Q: What does r²SCAN give for YAl3Ge3 [P63/mmc]?
A: The theoretical density is 4.22 g/cc, the energy above the convex hull of competing phases is 31 meV/atom, the cohesive energy of the solid is 4.11 eV atom⁻¹ and the DOS at the Fermi level is 0.12 per eV per atom.

Q: What does HSE06 give for Cu$_{3}$In$_{2}$GaSe$_{6}$ [C2, monoclinic]?
A: The aa component of the lattice thermal conductivity tensor at 300 K (phonon Boltzmann equation, DFT-HSE06) is 4.86 W m⁻¹ K⁻¹, the HSE06 phonon thermal conductivity in the b direction at 300 K from Boltzmann transport theory is 5.32 W m⁻¹ K⁻¹, the c-axis κ$_{l}$ at T = 300 K obtained by solving the BTE at the HSE06 level is 5.37 W m⁻¹ K⁻¹, the phonon mean-free-path at a normalised accumulated thermal conductivity of 0.5 at 300 K (Peierls–Boltzmann equation, HSE06) is 199.2 nm, the orientation-averaged phonon thermal conductivity at 300 K excluding phonon-isotope scattering (BTE with the HSE06 hybrid functional) is 5.19 W m⁻¹ K⁻¹ and the 4-phonon scattering normalised by total scattering for heat-transporting modes at 300 K (phonon Boltzmann equation, HSE06 hybrid DFT) is 16.0 %.

Q: What does Boltzmann equation in r2SCAN+rVV10 give for Sr$_{4}$Se$_{3}$S [R$\bar{3}$m, rhombohedral]?
A: The relative coherence contribution to the lattice thermal conductivity at 300 K (BTE, r2SCAN) is 2.00 %, the lattice thermal conductivity anisotropy ratio κ$_{max}$/κ$_{min}$ at 300 K (BTE, r2SCAN) is 1.09, the 300 K lattice thermal conductivity (LTC) in the lowest-κ direction from r2SCAN Boltzmann transport calculations is 8.32 W m⁻¹ K⁻¹, the mean relative spectral width of the phonon modes at 300 K from Boltzmann transport theory at the r²SCAN level is 0.80 %, the average lattice thermal conductivity at 300 K from the Boltzmann transport equation with r2SCAN is 8.83 W m⁻¹ K⁻¹ and the orientationally averaged lattice contribution to the thermal conductivity for a crystallite size of 20 nm at 300 K (vdW-corrected r2SCAN) is 3.35 W m⁻¹ K⁻¹.

Q: What does DD-RSH-CAM with spin-orbit coupling give for MgGe$_{2}$O$_{5}$ [Pbam, orthorhombic]?
A: The computed bandgap difference (lowest direct − fundamental, DD-RSH-CAM) is 0.00 eV.